{"formula": "In adatom on a free-standing 1T-HfSe₂ monolayer containing a single top-layer Se vacancy", "case": "deposited from above, final relaxed position", "xc": "r2SCAN+rVV10", "minimum In–Se distance [Å]": 3.23}